Simulation summary

When NiAs-type scandium monotelluride (under biaxial strain of -2% in the (11-20) plane) is calculated with HSE, the density of states within about 0.2 eV of the Fermi energy is 0.511 states/eV per atom, the ΔE vs. the undeformed cell is 7.828 meV atom⁻¹ and the mean in-plane normal stress in the tension-positive convention is -2.544 GPa. We ran vdW-DF-cx on PtRh [Pmmn] and found that its density of states within about 0.2 eV of the Fermi energy is 1.692 states/eV per atom and its average v$_{F}$ is 3.312 10⁵ m/s. When Pb$_{2}$Sn$_{2}$MgTe$_{5}$ [R3m] is calculated with SevenNet-l3i5 (machine-learned potential), the volume per atom is 33 Å3/atom. When Li$_{2}$InAlSeS$_{3}$ [P1] (under biaxial strain of -0.8% in the (001) plane) is calculated with r²SCAN (remark: without LO-TO splitting), the highest phonon wavenumber at q = 0 (without LO–TO splitting) is 430 1/cm. When MgHgZn2Te4 [P3m1] (-3% biaxial strain in the (0001) plane) is calculated with PBE0, the calculated E$_{gap}$ is 1.9 eV. We ran MACE-MPA-0 (machine-learned potential) on Ba3Lu2O7 [I4/mmm] (-1% biaxial strain in the (110) plane) and found that its volume per atom is 17 Å3/atom. We ran rSCAN on L12 Ni$_{3}$Ge (-4.5% (111) biaxial strain, out-of-plane dimension fixed) and found that its average v$_{F}$ is 1.705 10⁵ m/s. We ran HSE on Ti$_{4}$Zn [I4/mmm] (remark: doubtful: it relaxed to a cell whose proportions differ from the given one's by over 8%) and found that its elastic stiffness coefficient c$_{33}$ is 147.2 GPa, its elastic stiffness coefficient c$_{44}$ is 126.6 GPa, its Poisson's ratio ν$_{H}$ in the Hill approximation is 0.263, its polycrystalline longitudinal sound velocity is 6.463 km s⁻¹, its polycrystalline transverse sound velocity is 3.667 km s⁻¹ and its Debye temperature derived from elastic moduli is 475.2 K. When GaInAsBi [P3m1] is calculated with LDA, the density of states within about 0.4 eV of the Fermi energy is 0.097 states/eV per atom. We ran r2SCAN+D3(BJ) on NbSnS$_{2}$Se$_{2}$ [P-3m1] (under biaxial strain of +2.4% in the (0001) plane) and found that its unit-cell parameter a is 3.669 angstrom, its lattice parameter c is 11.90 angstrom, its density ρ is 5.192 g/cc, its mean nearest-neighbour distance is 2.603 angstrom, its min. Nb–1NN distance is 2.633 angstrom and its longest Nb–X distance (X = first-shell neighbor) is 2.633 angstrom. We ran GAM on LaNiN$_{2}$ [P4/mmm] and found that its density of states within about 0.4 eV of the Fermi energy is 1.009 states/eV per atom. We ran r²SCAN on Mg$_{3}$Cd$_{2}$ZnSe$_{6}$ [P3m1] (in the unit cell of Mg$_{3}$Cd$_{2}$ZnS$_{6}$) and found that its mean nearest-neighbour distance is 2.451 angstrom and its mean distance between the selenium site and the 4 closest atoms is 2.467 angstrom. When Ba$_{2}$AuAs [Fm-3m] is calculated with evGW0@r2SCAN, the calculated E$_{gap}$ is 1.0 eV. We ran GGA-PBEsol on Tl$_{4}$Pt$_{2}$S$_{2}$TeSe [Cm] and found that its density of states within about 0.2 eV of the Fermi energy is 0.132 states/eV per atom. When Ni7Al [I4/mmm] is calculated with HSE (remark: doubtful), the volume per atom is 11 Å3/atom. When Ga$_{5}$P$_{4}$Sb [R3m] (at a pressure of 3 GPa) is calculated with evGW0@r2SCAN (remark: doubtful), the calculated E$_{gap}$ is 0.9 eV. We ran GGA-PBEsol on C15 Laves phase TaV$_{2}$ (under uniaxial strain of -3% in the [110] direction, other dimensions fixed) (remark: without LO-TO splitting) and found that its highest phonon wavenumber at q = 0 (without LO–TO splitting) is 395 1/cm. When hexagonal La2O3 [P-3m1] (-1% uniaxial strain along [1-100]) is calculated with DD-RSH-CAM, the calculated E$_{gap}$ is 6.3 eV. Experiment gives unstrained La2O3 (P-3m1) a band gap of 5.5 eV. When CoPd [P4/mmm] is calculated with GGA-PBEsol, the net magnetization is 1.1 μB/atom. When CoPd (Fm-3m) is measured, the saturation moment per atom is 1.16 μB (extrapolated to 0 K and infinite field, magnetic induction). We ran MN12-SX on BaFe$_{2}$C$_{2}$ [I4/mmm] (under biaxial strain of +1.5% in the (001) plane) and found that its density of states within about 0.2 eV of the Fermi energy is 0.200 states/eV per atom. When IrSiGe [Pmn2$_{1}$] is calculated with HSE, the volume per atom is 16 Å3/atom. When NaLi$_{2}$AgI$_{4}$ [I-42m] (uniaxial strain ε = -4.5% along [110]) is calculated with r²SCAN, the average strain perpendicular to the loading direction is 1.645 %. We ran r²SCAN on Au3VTe4 [P-43m] and found that its volume per atom is 31 Å3/atom. We ran CHGNet 0.3.0 (machine-learned potential) on Gd$_{2}$BiO$_{2}$ [I4/mmm] and found that its volume per atom is 21 Å3/atom. We ran r2SCAN+D3(BJ) on AlBiSe [P2$_{1}$/m] (remark: without LO-TO splitting) and found that its highest phonon wavenumber at q = 0 (without LO–TO splitting) is 393 1/cm. When Ba2AlNbO6 [Fm-3m] is calculated with N12-SX, the calculated lowest direct bandgap is 4.761 eV. When Ti$_{2}$Cr [Cmcm] (at a pressure of 8 GPa) is calculated with HSE12 (remark: without LO-TO splitting), the highest phonon wavenumber at q = 0 (without LO–TO splitting) is 346 1/cm. We ran BLYP on KClF [I4/mmm] and found that its volume per atom is 24 Å3/atom. When Zr$_{6}$CdAg [Pm-3] is calculated with MACE-MPA-0 (machine-learned potential), the volume per atom is 21 Å3/atom. We ran PBEsol+DMFT on CrAu$_{5}$ [C2/m] (remark: not the ground state) and found that its max. long-lived d moment (PM state) is 4.484 μ_B and its maximum instantaneous local moment of a d shell is 4.546 μ_B. When Ba2LaTaO6 [C2/m] (-3% biaxial strain in the (001) plane, other dimensions held) is calculated with r2SCAN+D3(BJ), the lowest zone-center optical phonon frequency (negative if imaginary) is 90.15 1/cm, the mean electronic dielectric constant ε$_{∞}$ is 4.385 and the orientationally averaged refractive index in the long-wavelength limit is 2.094. We ran r²SCAN on Na2BrCl [P4/mmm] (3 + 3 superlattice) and found that its volume per atom is 24 Å3/atom.